Calculated properties

When CuAgHgSiSe2Te2 (Aem2) is calculated with r2SCANh, the median energy of the optical transitions is 4.390 eV.
When Sr3Ta2O8 (R-3m) is calculated with r2SCAN, the median energy of the optical transitions is 9.394 eV.
We ran r2SCAN on ordered Sc0.25Ga0.5Al0.25N (Ama2) and found that its median energy of the optical transitions is 7.034 eV.
We ran PBEsol on InGa3Al2As2Sb4 (P1) and found that its median energy of the optical transitions is 3.111 eV and its energy of mixing from Ga2AlAsSb2 and In2AlAsSb2 in the Cm structure is -0.914 meV/atom.
When HfS2Cl2 (C2/m) is calculated with r2SCAN+D3(BJ), the median energy of the optical transitions is 7.152 eV.
We ran GW (G0W0 from r2SCAN) on YCuW2O8 (P-1) and found that its median energy of the optical transitions is 7.636 eV.
We ran CAM-B3LYP on M'-YTaO4 (P2/c) and found that its median energy of the optical transitions is 14.09 eV.
We ran LAK on NaSbS2 (C2/m) and found that its median energy of the optical transitions is 4.340 eV.
We ran PBEsol on Ba2MgH6 (P-3m1) and found that its median energy of the optical transitions is 5.580 eV.
When ordered Cd2Si0.5Ge0.5Se4 (Amm2) is calculated with HSE06, the median energy of the optical transitions is 5.980 eV.
When MgBeZn2O4 (I-42m) is calculated with PBEsol, the median energy of the optical transitions is 9.018 eV.
When BeGeP2 (Fdd2) is calculated with PBEsol, the median energy of the optical transitions is 4.471 eV.
When MgGa2GeN4 (Amm2) is calculated with LC-ωPBE, the median energy of the optical transitions is 14.77 eV.
When Zn2SiO4 (I-42d) is calculated with r2SCAN, the median energy of the optical transitions is 11.63 eV.
When pyrochlore-type Sc2Si2O7 is calculated with HSE06, the median energy of the optical transitions is 11.77 eV.
When MgAs3P (Pc) is calculated with evGW0@r2SCAN, the median energy of the optical transitions is 4.602 eV.
We ran optB88-vdW on Pb2SeTe (I41/amd) and found that its median energy of the optical transitions is 2.118 eV.
When ordered ZnS0.25Te0.75 (Cm) is calculated with evGW@r2SCAN, the median energy of the optical transitions is 6.101 eV.
We ran TM on Au2SiO3 (Cc) and found that its median energy of the optical transitions is 5.678 eV.
When K2Ag2TiS4 (P1) is calculated with r2SCAN+rVV10, the median energy of the optical transitions is 4.787 eV.
We ran HSE03 on pyrochlore Lu2Ge2O7 (Fd-3m) and found that its median energy of the optical transitions is 11.27 eV.
We ran PBEsol on tetragonal SnTiO3 and found that its median energy of the optical transitions is 5.472 eV.
When ordered Ag2CdSi0.5Ge0.5S4 (Pm) is calculated with HSE06, the median energy of the optical transitions is 6.927 eV.
When SnSSe (Pmc2_1) is calculated with r2SCAN, the median energy of the optical transitions is 5.185 eV.
We ran HSE06 on YScNb2O8 (I-4) and found that its median energy of the optical transitions is 9.437 eV.
We ran SCAN on ZrMo2O8 (C2/c) and found that its median energy of the optical transitions is 6.844 eV.
When rocksalt PbSe (Fm-3m) is calculated with PBEsol, the median energy of the optical transitions is 2.310 eV.
We ran N12 on Cs2LiAgBr2Cl2 (Pmm2) and found that its median energy of the optical transitions is 8.757 eV.
We ran r2SCAN on ordered Al0.25Ga1.75GeO5 (P2) and found that its median energy of the optical transitions is 11.03 eV and its energy of mixing from Ga2GeO5 and Al2GeO5 in the Pnnm structure is 2.294 meV/atom.
We ran HSE06+BSE on FrAg3S2 (P-3m1) and found that its median energy of the optical transitions is 4.972 eV.
When ordered Na0.5Li0.5Mg2InSe4 (Pm) is calculated with PBEsol, the median energy of the optical transitions is 5.355 eV and the energy of mixing from NaMg2InSe4 and LiMg2InSe4 in the Ama2 structure is 4.226 meV/atom.
We ran HSE12 on ordered Al1.5Ga0.5SeSTe (P1) and found that its median energy of the optical transitions is 6.814 eV.